| Compound | Case | Method | Remark | Result |
|---|---|---|---|---|
| model native oxide of copper, Cu<sub>2</sub>O(100) with 5.6 bridging OH per nm², holding the surface product of O-H* + MoO<sub>2</sub>Br<sub>2</sub> → O-MoO<sub>2</sub>Br* + HBr | reaction MoO2Br* + H2 → MoHO2* + HBr, 1.43 nm² supercell, gas pressure 10 Pa | transition-state theory on optB88-vdW//r2SCAN+rVV10 | not checked against measurements | log10 of the net rate per site in s⁻¹, ignoring competing reactions (150 °C) -13.9; log10 of the net rate per site in s⁻¹, ignoring competing reactions (250 °C) -10.7; log10 of the net rate per site in s⁻¹, ignoring competing reactions (350 °C) -8.6; log10 of the net rate per site in s⁻¹, ignoring competing reactions (450 °C) -7.0 |
| bare Ru(0001) | reaction RuO4 → RuO3* + O* at a full inhibitor layer of 1-octanethiol (bound by OctSH → C8H17S* + ½ H2; 5.7 per nm²), 1.57 nm² cell | r2SCAN+rVV10 | not checked against measurements; other bonds change too; the inhibitors move aside, over an unknown barrier | reaction energy (from the separated reactants to the adsorbed products) -3.28 eV |
| clean (100)-oriented TiN surface | reaction Co(CO)3(NO) → O* + C3CoNO3* at a full inhibitor layer of butanethiol (bound by BuSH → C4H9S* + ½ H2; 5.6 per nm²), supercell area of 1.78 nm² | r2SCAN+rVV10 | an unconfirmed saddle; the inhibitors move aside, over an unknown barrier; the reference layer relaxed to a lower form | reacting N-O distance at the transition state 1.81 Å; reacting N-Ti distance at the transition state 1.96 Å; reacting O-Ti distance at the transition state 1.99 Å |
| a-HfO<sub>2</sub> with a surface OH coverage of 6.7 per nm² | reaction [C7H5O2]* + HfCl4 → Cl* + [C7H5O2]HfCl3* at a full inhibitor layer of benzoic acid (bound by PhCOOH + OH* → C7H5O2* + H2O; 5.0 per nm²), 1.19 nm² supercell, gas pressure 10 Pa | transition-state theory on rev-vdW-DF2//r2SCAN+rVV10 | not checked against measurements; from a constrained structure, not a true saddle; one patch of a glass that a learned potential made; the final products' energy is unknown; with estimated vibrations | log10 of the net rate per site in s⁻¹, ignoring competing reactions (150 °C) -41.9; log10 of the net rate per site in s⁻¹, ignoring competing reactions (250 °C) -34.1; log10 of the net rate per site in s⁻¹, ignoring competing reactions (350 °C) -28.8 |
| clean Cu(111) surface | reaction C4H9S* + H2 → Et2S + H* at a full inhibitor layer of diethyl sulfide (bound by Et2S → C4H9S* + ½ H2; 2.7 per nm²), supercell area of 1.48 nm² | optB88-vdW//r2SCAN+rVV10 | r2SCAN+rVV10 missed its lab check on layers' densities and losses | transition-state energy (relative to the separated reactants) 0.75 eV; largest barrier from a minimum on the path itself 0.72 eV; reaction energy (from the separated reactants to the adsorbed products) -0.87 eV |
| methylated amorphous SiO<sub>2</sub> as a model for SiOCH, with 2.8 Si–CH<sub>3</sub> nm⁻² and 1.4 OH nm⁻² | reaction Ru(acac)2(CO)2 → Ru(acac)2(CO)* + CO (Ru(acac)2(CO)2 = bis(acetylacetonato)dicarbonylruthenium) at a full inhibitor layer of acetic acid (bound by AcOH + OH* → C2H3O2* + H2O; 0.7 per nm²), supercell area of 1.45 nm² | rev-vdW-DF2//r2SCAN+rVV10 | not checked against measurements; one patch of a glass that a learned potential made; the slab may have a lower form | transition-state energy (relative to the separated reactants) 1.40 eV; shift of the transition-state energy by the inhibitor (inhibited less uninhibited surface, each at its best site) 0.49 eV; reaction energy (from the separated reactants to the adsorbed products) 1.04 eV; reaction energy (from the separated reactants to the separated products) 1.33 eV |
| clean W(110) surface | reaction [C4H9S]* + MoO2(acac)2 → acac* + [C4H9S]MoO2(acac) (MoO2(acac)2 = bis(acetylacetonato)dioxomolybdenum) at a full inhibitor layer of butanethiol (bound by BuSH → C4H9S* + ½ H2; 6.1 per nm²), less one molecule per cell,, 1.48 nm² supercell, gas pressure 10 Pa | transition-state theory on r2SCAN+rVV10 | not checked against measurements; from a constrained structure, not a true saddle; its electronic state is in doubt; the reference layer relaxed to a lower form; with estimated vibrations | log10 of the prefactor of the reaction from the adsorbed state in s⁻¹ (250 °C) 8.8; log10 of the rate constant of the reaction from the adsorbed state in s⁻¹ (250 °C) -21.6 |
| distorted cubic TaN(100), bare | reaction [C4H9O3P]H* + MoCl5 → [C4H9O3P]MoCl4* + HCl at a full inhibitor layer of butylphosphonic acid (bound by BuPO3H2 → PC4H10O3* + ½ H2; 5.2 per nm²), less one molecule per cell,, 1.54 nm² supercell, gas pressure 10 Pa | transition-state theory on rev-vdW-DF2//r2SCAN+rVV10 | not checked against measurements; a structure isn't fully relaxed; an upper limit; each molecule is taken to wait as the bound ion; from a constrained structure, not a true saddle; its electronic state is in doubt; the adsorbed precursor is ionized, so this holds only at about one per cell; the final products' energy is unknown; the ideal slab's distortion is peculiar to this cell; the reference layer relaxed to a lower form; the true top may be higher; with estimated vibrations | log10 of the net rate per site in s⁻¹, ignoring competing reactions (250 °C) -15.0; log10 of the net rate per site in s⁻¹, ignoring competing reactions (400 °C) -9.4; log10 of the net rate per site in s⁻¹, ignoring competing reactions (550 °C) -7.7 |
| dimerized Si(100)-(2×1) slab bearing one OH per dimer along one side of the row and one H per dimer along the other | reaction O-H* + MoCl5 → O-MoCl4* + HCl at a full inhibitor layer of (dimethylamino)trimethylsilane (bound by SiMe3(NMe2) + H* → SiC3H9* + C2H7N; 3.4 per nm²), less one molecule per cell,, 1.18 nm² supercell, gas pressure 10 Pa | transition-state theory on HSE06-D3(BJ)//r2SCAN+rVV10 | not checked against measurements; its electronic state is in doubt; with estimated vibrations | log10 of the reverse rate constant in s⁻¹ (400 °C) 1.4; log10 of the reaction probability per collision (400 °C) -7.8 |
| bare amorphous Al2O3 | reaction Ru(dmbd)(CO)3 → Ru(dmbd)(CO)2* + CO (Ru(dmbd)(CO)3 = tricarbonyl(2,3-dimethylbutadiene)ruthenium), 1.11 nm² cell, gas at 10 Pa | transition-state theory on rev-vdW-DF2//r2SCAN+rVV10 | this method missed its lab check on sticking probabilities; one patch of a glass that a learned potential made | Arrhenius activation energy of the reaction from the adsorbed state (250 °C) 1.10 eV; log10 of the rate constant of the reaction from the adsorbed state in s⁻¹ (250 °C) 2.9; log10 of the reverse rate constant in s⁻¹ (250 °C) 10.9; log10 of the reaction probability per collision (250 °C) -7.3 |
| clean Mo(110) surface | MoO2Cl2 adsorbed on a full inhibitor layer of (dimethylamino)dimethyl(3,3,3-trifluoropropyl)silane (bound by SiMe2(C2H4CF3)(NMe2) → SiC7H15NF3* + ½ H2; 2.0 per nm²), 1.54 nm² supercell, gas pressure 10 Pa | transition-state theory on r2SCAN+rVV10 | not checked against measurements; the adsorbed precursor is ionized, so this holds only at about one per cell; with estimated vibrations | log10 of the equilibrium fractional coverage by the intact molecule, ignoring reactions (400 °C) -7.0 |
| clean Pt(111) surface | reaction MoCl5 → MoCl4* + Cl* at a full inhibitor layer of butylphosphonic acid (bound by BuPO3H2 → PC4H10O3* + ½ H2; 4.8 per nm²), less one molecule per cell,, supercell area of 1.67 nm² | rev-vdW-DF2//r2SCAN+rVV10 | not checked against measurements; the reference layer relaxed to a lower form | transition-state energy (relative to the separated reactants) -0.70 eV; activation barrier (from the adsorbed state) 0.62 eV; shift of the transition-state energy by the inhibitor (inhibited less uninhibited surface, each at its best site) 1.66 eV; reaction energy (from the separated reactants to the adsorbed products) -1.48 eV |
| a-Si<sub>3</sub>N<sub>4</sub> surface at coverages of 4.3 nm⁻² for F and 4.3 nm⁻² for NH | reaction F* + Hf(NEtMe)4 → NEtMe* + HfF(NEtMe)3 (Hf(NEtMe)4 = tetrakis(ethylmethylamido)hafnium), 1.16 nm² supercell, gas pressure 10 Pa | transition-state theory on ωB97M-V//r2SCAN+rVV10 | r2SCAN+rVV10 missed its lab check on sticking probabilities; crowded by its periodic images; its edge-sharing tetrahedra may be unusually reactive; one patch of a glass that a learned potential made; the slab has a lower form; with estimated vibrations | log10 of the net rate per site in s⁻¹, ignoring competing reactions (150 °C) -0.4; log10 of the net rate per site in s⁻¹, ignoring competing reactions (250 °C) -1.3; log10 of the net rate per site in s⁻¹, ignoring competing reactions (350 °C) -1.9; log10 of the net rate per site in s⁻¹, ignoring competing reactions (450 °C) -2.3 |